Zn2In3 [P4/mbm], (100) surface, 10.8 Å film / DFT (PBEsol) / electron work function 4.2 eV
trigonal tantalum disilicide [P3₂12], substitutional Mo impurity at the Ta site, 1-in-9 replacement / DFT (r2SCAN) / cell parameter a 4.760 Å / unit-cell parameter c 6.548 Å / average distance from the impurity site to the 10 nearest atoms 2.670 Å / volume change per atom -0.826 %
MgTi4O8 [F-43m], (001) surface, 4.2 Å film / PET-OMat-S (machine-learned potential) / γ_surf 0.7 J/m^2
monoclinic BiS₅SbSn₂ [Cm] / DFT (PBEsol) / volume per atom 25 A^3/atom
Sc4N2Te3 [Pnma], Cl substituting for Te (4-fold site), 1 in 12 / LC-ωPBE / cell spin magnetic moment 1 μB / largest single-site spin moment (m_max) 0.349 μB
rhombohedral Au₄MgSc₂Sr [R-3m], substitutional Hf impurity at the Sc site, 1-in-8 replacement / HSE12s / mean density of states in a window of roughly ±0.4 eV centred on EF 0.508 states/eV per atom
ilmenite-type magnesium metagermanate [R-3], (10-11) slab, 4.1-Å-thick slab / vdW-DF-cx (remark: doubtful: it includes the strain energy of another functional's geometry) / γ_surf 1.3 J/m^2
tetragonal Bi₄La₃LuO₄S₈ [I4mm] / r2SCAN+D3(BJ) / density ρ 6.530 g/cm^3 / mean NN distance 2.471 Å / cell parameter a 5.641 Å / unit-cell parameter c 27.94 Å / average nearest-neighbor distance around Lu (CN = 4) 2.195 Å / average nearest-neighbor distance around La (CN = 4) 2.378 Å
orthorhombic CaCuO₂ [Cmmm], neutral Ca vacancy, 32-atom host supercell / hybrid DFT (HSE06) / mean density of states in a window of roughly ±0.4 eV centred on EF 0.192 states/eV per atom
hexagonal ordered GaSe₀.₂₅S₀.₇₅ [P-6m2] / DD-RSH-CAM / theoretical maximum bandgap in the neighbourhood of the Fermi energy 2.541 eV / theoretical energy gap between occupied and unoccupied states 2.541 eV
cubic ordered Mg₂Si₀.₂₅Ge₀.₇₅ [Pm-3m], substitutional P impurity at the Ge site, 1-in-6 replacement / DFT (LDA) / theoretical energy gap between occupied and unoccupied states 0.000 eV
tetragonal CuRhSi₂Zr [I-4m2] / DFT (PBEsol) (remark: without LO-TO splitting) / highest Γ-point phonon frequency 518 cm-1
tetragonal aluminium selenide [I4₁md], substitutional In impurity at the Al site, 1-in-16 replacement / DFT (r2SCAN) / ΔE_sub 0.8 eV
tetragonal InSbTe₂ [P4/mmm] / hybrid DFT (HSE06) / theoretical energy gap between occupied and unoccupied states 0.000 eV
Cs2PdSeTe [Cm], As substituting for Te, 1 in 7 / PET-OMat-S (machine-learned potential) / ΔE_sub 1.2 eV
BaPd2Bi3 [R-3m], neutral C interstitial, 24-atom cell / hybrid DFT (HSE06) / mean density of states in a window of roughly ±0.4 eV centred on EF 0.365 states/eV per atom